First-principles data

- ordered InP$_{0.375}$As$_{0.625}$ [No. 160], neutral In vacancy defect (site 5 of 8), 48-atom cell: r2SCAN+D4 (remark: doubtful: the moment doesn't fit the electron count, so bands are partly filled on this k-mesh) calculated gap between filled and empty levels 0.000 eV
- Ni$_{8}$CuSn$_{2}$Sb [No. 8], neutral Cu vacancy defect, 48-atom cell: SOGGA11 density of states within about 0.4 eV of the Fermi level 0.867 states/eV per atom